According to r2SCAN, the BGa4Ni12(1 1 1) surface (space group Im-3m) (slab: large) has a ΔE_ads(H2O) at the r²SCAN level of -0.53 eV, a ΔE_ads(NH3) at the r²SCAN level of -1.27 eV and an adsorption energy of H2O relative to that of NH3 at the r²SCAN level of 0.75 eV. At the r2SCAN level, the SiTaW(11-21) surface (space group P-62m) (slab: large) shows a ΔE_ads(H2O) at the r²SCAN level of -1.03 eV, a ΔE_ads(NH3) at the r²SCAN level of -1.48 eV and an adsorption energy of H2O relative to that of NH3 at the r²SCAN level of 0.45 eV. According to r2SCAN, the K2O4SnZn(1 0 0) surface (space group I-4) has a ΔE_ads(H2O) at the r²SCAN level of -0.97 eV.